Q: What does HSEsol give for LiAcSiS4 (space group No. 40)?
A: The calculated band gap is 3.74 eV.

Task: estimate the r2SCAN+rVV10 result for lithium gadolinium hydride (Li3GdH6) (space group No. 148) (remark: the magnetic order is undecided).
Answer: net magnetic moment 0.70 μB/atom

Task: estimate the HSE06 hybrid DFT result for Ca(BH4)2 (space group Cm).
Answer: calculated band gap 6.49 eV

Task: estimate the r2SCAN+rVV10 result for HBr2 (space group No. 14).
Answer: net magnetic moment 0.00 μB/atom